Computed values

| Compound | Space group | System | Functional | Remark | Smallest-magnitude principal value of the ¹³C hyperfine tensor [MHz] | A(¹³C) principal value (second largest in magnitude) [MHz] | Largest-magnitude principal value of the ¹³C hyperfine tensor [MHz] | Core spin-polarisation contribution to the ¹³C Fermi contact term [MHz] |
|---|---|---|---|---|---|---|---|---|
| C (carbon) | Fd3̄m | complex formed by O at a substitutional site and Sn at a substitutional site, charge -1, spin 1/2, about C1 symmetry, nucleus: C with 3 C at 1.48 to 1.54 Å and 1 Sn at 2.22 Å, 2.97 Å from the atom with the most spin | HSE | - | 20.7 | 21.1 | 35.2 | -4.76 |
| 4H-silicon carbide | - | complex formed by a F substitutional on C and a Ga substitutional on Si, 4H polytype, charge +1, spin 1/2, on the hexagonal site of Si and the quasi-cubic site of C, about C1 symmetry, nucleus: C with 4 Si at 1.85 to 1.89 Å, 1.85 Å from the atom with the most spin | HSE | this charge is never the stable one | 1.26 | 1.42 | 12.0 | -2.47 |